DFT results

crystal	system	theory	remark	result
bare Ru(0001)	reaction C2H5S2* → C2H4 + HS* + S* at a full inhibitor layer of 1,2-ethanedithiol (bound by ethanedithiol → C2H5S2* + ½ H2; 3.2 per nm²), 1.57 nm² cell	rev-vdW-DF2//r2SCAN+rVV10	r2SCAN+rVV10 missed its lab check on layers' densities and losses; other bonds change too; the products may lie far above their lowest places	reaction energy (to the adsorbed products) -1.40 eV
clean Mo(110)	reaction MoCl5 → MoCl4* + Cl* at a full inhibitor layer of hexanethiol (bound by HexSH → C6H13S* + ½ H2; 5.9 per nm²), 1.54 nm² supercell	r2SCAN+rVV10	not checked against measurements; the inhibitors move aside, over an unknown barrier	reaction energy (from the separated reactants to the adsorbed products) -1.16 eV